Computed values

Crystal, Case, Functional, Remark, Result
an O vacancy with added NH near the interface of amorphous SiO2 on amorphous InGaZnO4, 2.2 Å into the amorphous InGaZnO4 from interface 1, HSE06, one site in one model; this method missed its lab check, "isotropic HFCC (14N) of the atom with the largest spin population, charge state +1 31.2 MHz"
an N dangling bond (backed by two Si) with added H near the interface of Si3N4 on the polar faces of Al0.25Ga0.75N, "2.8 Å into the amorphous Si3N4 from interface 1, the metal face, (0001), of Al0.25Ga0.75N against Si3N4", HSE06, one site in one model; this method missed its lab check, "isotropic HFCC (14N) of the atom with the largest spin population, charge state +1 28.2 MHz"
interstitial O near the interface of Al2O3 on GaN(0001), "0.0 Å into the GaN from interface 2, the N face, (000-1), of GaN against Al2O3, bonded to 3 Ga at charge +2, bonded to 3 Al at charge -2", HSE06, one site in one model; this method missed its lab check, "isotropic HFCC (14N) of the atom with the largest spin population, charge state -1 37.8 MHz"
nitrogen in place of oxygen plus added hydrogen close to where amorphous Al₂O₃ meets the (001) surface of bixbyite-phase In₂O₃, 2.5 Å into the bixbyite In2O3 from interface 1, HSE06, one site in one model; the passivant doesn't stay bonded at the defect; its depth differs with its charge; this method missed its lab check, "isotropic HFCC (14N) of the atom with the largest spin population, charge state +5 35.7 MHz"
vacant Ga site near the interface of pseudomorphic Al₀.₂₅Ga₀.₇₅N on GaN(0001), "6.2 Å into the GaN from interface 1, the Ga face, (0001), of GaN against Al0.25Ga0.75N, at a site bonded to 4 N", HSE06, one site in one model; this method missed its lab check, "isotropic HFCC (14N) of the atom with the largest spin population, charge state 0 12.6 MHz"
N_O defect near the interface between amorphous Al₂O₃ and the amorphous InGa₃Zn₂O₈ beneath it, "0.7 Å into the amorphous Al2O3 from interface 1, at a site bonded to 3 Al", HSE06, one site in one model; this method missed its lab check, "isotropic HFCC (14N) of the atom with the largest spin population, charge state 0 21.3 MHz"
a Ga vacancy with added H near the interface of Al2SiO5 on GaN(0001), "3.5 Å into the GaN from interface 1, the Ga face, (0001), of GaN against Al2SiO5", HSE06, one site in one model; this method missed its lab check, "isotropic HFCC (14N) of the atom with the largest spin population, charge state -1 36.5 MHz"
N on O's site near the interface of SiO2 on the polar faces of GaN, "1.3 Å into the amorphous SiO2 from interface 1, the Ga face, (0001), of GaN against SiO2, at a site bonded to 1 Ga + 1 Si", HSE06, one site in one model; this method missed its lab check, "isotropic HFCC (14N) of the atom with the largest spin population, charge state +1 27.2 MHz"
N on O's site near the interface of amorphous Al2O3 on amorphous InGaZnO4, "1.8 Å into the amorphous InGaZnO4 from interface 2, at a site bonded to 2 In + 2 Zn", HSE06, one site in one model; this method missed its lab check, "isotropic HFCC (14N) of the atom with the largest spin population, charge state +2 40.8 MHz"
N on O's site near the interface of amorphous HfO2 on amorphous InGa3Zn2O8, "1.5 Å into the amorphous InGa3Zn2O8 from interface 1, at a site bonded to 2 Ga + 1 Hf", HSE06, one site in one model; this method missed its lab check, "isotropic HFCC (14N) of the atom with the largest spin population, charge state +2 31.8 MHz"